| formula | symmetry | system | method | remark | result |
|---|---|---|---|---|---|
| Ce2IrRh5B2 | I4/mmm | - | MACE-MPA-0 (machine-learned potential) | - | min. optical phonon freq. at Γ (imag. as negative) 75.75 cm⁻¹ |
| Mg2CuInS4 | I-42m | - | DFT-PBEsol | doubtful | directional harmonic mean hole mass ⟨1/mh*⟩⁻¹ 0.594 m0 |
| Pd5Ag2Te | I4mm | -2.4% uniaxial strain along [001] | mBEEF | - | average DOS within approximately ±0.2 eV of the Fermi level 0.410 states/eV per atom |
| SnPtS4 | C2/m | - | SCAN+rVV10 | - | volume 20.8 A^3/atom |
| Pd7Cu | I4/mmm | - | DFT-r2SCAN | - | volume 14.5 A^3/atom |
| Mo4Co2CuNi | Pmm2 | - | SOGGA | - | average DOS within approximately ±0.4 eV of the Fermi level 0.853 states/eV per atom |
| BaMoSe3 | P63/mmc | - | optB88-vdW+SOC | - | highest spin moment of any atom 1.176 μB; largest single-atom μ_orb (magnitude) 0.037 μB |
| PbSnTe2 | Amm2 | - | r2SCAN+rVV10 | - | crystallographic density Dx 7.358 g/cm3; average nearest-neighbor distance ⟨dNN⟩ 2.964 angstrom; lattice constant a 4.613 angstrom; unit cell dimension b 4.531 angstrom; unit-cell edge length c 12.55 angstrom; average distance from the Sn site to its 5 nearest neighbors 3.163 angstrom |